Calculated properties

Within r2SCAN+rVV10, Mn_1 on Fe(100) (remark: this method missed its lab check on barriers; functionals disagree on its spin) is found to have an adatom migration barrier for hopping in the most favorable direction of 0.407 eV and an E_exch, barrier for swapping with a top-layer atom of 0.840 eV.

gaseous RhF2(OH) (name: difluoro(hydroxo)rhodium) was studied in G0W0@ωB97X-D3(BJ)//ωB97X-D3(BJ) (remark: not checked against measurements), where its negative of the energy of occupied level 19 relative to vacuum, counted from the highest, degenerate levels grouped equals 17.8 eV, its negative of the energy of occupied level 20 relative to vacuum, counted from the highest, degenerate levels grouped equals 31.4 eV, its negative of the energy of occupied level 21 relative to vacuum, counted from the highest, degenerate levels grouped equals 35.7 eV and its negative of the energy of occupied level 22 relative to vacuum, counted from the highest, degenerate levels grouped equals 36.3 eV.

Within harmonic transition-state theory on rev-vdW-DF2, the reaction Ru(C2H5)Cp(CO)2* → RuCp(CO)2* + C2H5* on Ru(10-15) precovered with 4.1 C2H5 per nm² (1.69 nm² cell) (remark: this method missed its lab check on clean surfaces' barriers; may be too fast, as any rise to the separated fragments isn't counted) is found to have a log10(kf/s⁻¹) at 200 °C of 6.6, a log10(kf/s⁻¹) at 300 °C of 7.8 and a log10(kf/s⁻¹) at 400 °C of 8.7.

Gold on the aluminum site (Au_{Al}) in ordered In0.25Al0.75As [P-43m, #215] (an ordered alloy) was studied in r2SCAN (remark: this charge state isn't settled), where its Q_Bader(Au), q = +2 equals -0.18 e and its Q_Bader(Au), q = 0 equals -0.20 e.

aqueous peracetic acid oxidizing the Ge-Ge bond of the SiGe model cluster GeH(GeH3)(SiH3)-GeH3 (3 further explicit waters, etchant at 1 mol/L, one-step oxidation) was studied in ωB97M-V/SMD//B3LYP-D4 (remark: this method missed its lab check; the change with temperature is unreliable; B3LYP-D4 and ωB97M-V disagree, so the saddle may be misplaced; probably too high, as this functional overestimates saddles with a long O-O bond; ωB97M-V's barriers for Ge and SiGe are far above those from measured etch rates), where its log10 of the Eyring rate constant per bond (s⁻¹) at 80 °C and 1 M etchant equals -10.7.

gaseous TiCl3(NH2) (name: amidotrichlorotitanium) was studied in G0W0@ωB97X-D3(BJ)//ωB97X-D3(BJ) (remark: not checked against measurements), where its negative of the energy of occupied level 1 relative to vacuum, counted from the highest, degenerate levels grouped equals 10.8 eV, its negative of the energy of occupied level 2 relative to vacuum, counted from the highest, degenerate levels grouped equals 11.5 eV, its negative of the energy of occupied level 3 relative to vacuum, counted from the highest, degenerate levels grouped equals 12.1 eV, its negative of the energy of occupied level 4 relative to vacuum, counted from the highest, degenerate levels grouped equals 12.2 eV, its negative of the energy of occupied level 5 relative to vacuum, counted from the highest, degenerate levels grouped equals 12.6 eV and its negative of the energy of occupied level 6 relative to vacuum, counted from the highest, degenerate levels grouped equals 12.7 eV.

Within PBEsol, a 2-atom Zn cluster on Si(100)-(2×1), with one H on each dimer atom (unreacted with the surface) (remark: the same calculation in r2SCAN+rVV10 missed its lab check) is found to have an energy difference between heaped or upright and flat-lying structures (former minus latter) of 0.25 eV.

Oxygen-vacancy-assisted migration of oxygen-site fluorine in rhombohedral lanthanum aluminate [R-3c, #167] (path: the lowest for long-range travel, charge +3) was studied in r2SCAN (remark: rough, as the host's stress is far from linear; the pair may not be bound; a rival form or path lies close; an unconfirmed saddle; not checked against measurements), where its minimum eigenvalue of ΔPij = Pij(saddle) − ⟨Pij(ground state)⟩, averaged over orientations, P being the elastic dipole tensor (positive for expansion) equals 4.0 eV, its intermediate principal value of the saddle-point elastic dipole tensor relative to the orientation-averaged ground state (positive = expansive) equals 6.1 eV and its ΔP_max, largest principal elastic dipole of the transition state after subtracting the orientation-averaged ground-state dipole (positive for dilatation of the crystal) equals 8.4 eV.

Within optB88-vdW//rev-vdW-DF2, the reaction Ir(MeCp)(chd)* → Ir(cyclo[CH2CHCHCHCHCH])(MeCp)* + H* on Ir(211) (chd: 1,3-cyclohexadiene) (remark: the same calculation in rev-vdW-DF2 missed its lab check; an adsorbate's ring lies on the surface, and has nearly left its metal; DFT didn't follow the whole path) is found to have a barrier height from the adsorbed reactant to the transition state of 1.01 eV.

Within LAK + Landauer transport, Sn at the symmetric Σ11 (113)[1-10] tilt GB in face-centered cubic Rh (substituting for Rh, 1.19 solute atoms per nm²) (remark: the same calculation in r2SCAN missed its lab check on pure metals' clean boundaries; may not be converged) is found to have a ΔRA relative to the clean boundary of 0.073 fΩ m², an areal resistance of 0.259 fΩ m², a mean electron reflectance of 38.1 % and a specific Landauer conductance (per unit area) of 1.470 ×10¹⁵ S/m².

the elementary step Si2H6* → SiH3SiH2* + H* on Mo3Si(110) (Si termination) with N(CH3)2 pre-adsorbed at 3.7 per nm² (1.35 nm² cell) was studied in optB88-vdW//rev-vdW-DF2 (remark: not checked against measurements; the layer rearranges into a higher form than its reference, and a lower one may exist; an adsorbate has partly split; an adsorbed state may be short-lived; the search may have missed a lower arrangement of the layer), where its reaction energy at infinite separation of the adsorbed species equals -0.18 eV.

Within rev-vdW-DF2 with HSE06 band edges, barium on the germanium site (Ba_{Ge}) in alpha-germanium selenide [Pnma, #62] (with the pure elements as reservoirs) (remark: not checked against measurements) is found to have a defect formation enthalpy with the Fermi energy at midgap of -3.26 eV and a favored charge state for the Fermi level at the gap center of 0.00 e.